DFT results

crystal, space group, method, bulk modulus [GPa]
strontium thorium zirconium nitride SrTh₂Zr₆N₉, #12, r2SCAN, 215
Y2RhGe6, Cmce, r2SCAN, 100
K₂SnCl₄·H₂O, #62, r2SCAN+rVV10, 17
Sc3RhO6, R-3, r2SCAN, 194
Ag₂O₃ (silver(III) oxide), #43, r2SCAN, 95
TiAlPrBaO₆, #99, r2SCAN, 191
MnClF, #59, r2SCAN+rVV10, 28
CaMgMo6Se8, P-1, r2SCAN, 51